Simulation summary

crystal & system & theory & remark & quadrupole coupling C_Q of ¹⁷O [MHz] \\
\hline
InGaZnO4 in a low-density amorphous state at 4.75 g/cm³ & O atom (bonded to 2 In and 1 Ga at 1.85 to 2.12 Å), defect-free quenched configuration #8 & HSE06 on r²SCAN geometries & such values missed their lab check; a learned potential made the glass & 5.35 \\